Computed values

compound & space group & case & theory & remark & result \\
\hline
tetragonal YTiGe (yttrium titanium germanide) & P4/nmm & biaxially strained by -1.2% in the (001) plane & DFT-PBEsol & - & D(E) averaged from about 0.2 eV below to about 0.2 eV above E$_{F}$ 1.069 states/eV per atom; E$_{strain}$ 4.229 meV/atom; average in-plane stress (tensile positive) -2.402 GPa \\
tetragonal SrMnCoAs$_{2}$ (strontium manganese cobalt arsenide) & I$\bar{4}$m2 & - & DFT (LDA) & - & D(E) averaged from about 0.2 eV below to about 0.2 eV above E$_{F}$ 0.786 states/eV per atom; spin polarisation of the electronic states near the Fermi level -36.00 %; maximum atom-resolved spin moment 1.114 Bohr magnetons \\
Laves phase Bi$_{2}$K & - & - & PBE+D3(BJ) & doubtful & D(E) averaged from about 0.2 eV below to about 0.2 eV above E$_{F}$ 0.622 states/eV per atom \\
orthorhombic Hf$_{3}$ZrSi$_{2}$Ge$_{2}$ & Pmm2 & 12 GPa & revPBE & - & D(E) averaged from about 0.2 eV below to about 0.2 eV above E$_{F}$ 0.410 states/eV per atom \\
trigonal LaAl$_{2}$Ge$_{2}$ (lanthanum aluminum germanide) & P$\bar{3}$m1 & - & RPBE & - & D(E) averaged from about 0.2 eV below to about 0.2 eV above E$_{F}$ 0.363 states/eV per atom \\
monoclinic Pt$_{4}$SiGe$_{3}$ & Pm & 6 GPa & DFT (LDA) & - & D(E) averaged from about 0.2 eV below to about 0.2 eV above E$_{F}$ 0.239 states/eV per atom \\
PbSi3C2Ge2 & Cmm2 & - & GFN1-xTB (tight binding) & - & D(E) averaged from about 0.2 eV below to about 0.2 eV above E$_{F}$ 0.253 states/eV per atom; Hill shear modulus 47.36 GPa; modulus of elasticity (Hill average) 123.5 GPa; Voigt-Reuss-Hill Poisson ratio ν$_{VRH}$ 0.304; longitudinal wave speed c$_{L}$ in a polycrystal 5.512 km/s; S-wave velocity of the polycrystalline material 2.925 km/s \\
hcp Mg & P63/mmc & -2% biaxial strain in the (0001) plane & DFT-PBEsol & - & D(E) averaged from about 0.2 eV below to about 0.2 eV above E$_{F}$ 0.406 states/eV per atom; average electron speed at the Fermi level 9.766 10⁵ m/s; average in-plane stress (tensile positive) -1.762 GPa \\